First-principles data

Pb4SiGe3 (P3m1), constrained to the Sn4SiGe3 lattice by optB88-vdW -> calculated band gap E_g 0.00 eV
BeCd2Zn2Te5 (R3m), constrained to the BeHg2Zn2Te5 lattice by AM05+U -> calculated min. direct gap 0.945 eV
B7P2N3Sb2 (R3m) by r2SCAN (remark: without LO-TO splitting) -> highest Γ-point phonon frequency 1125 cm^-1
Zn2HgTe3 (I212121) by OFR2 -> E_f -0.26 eV/atom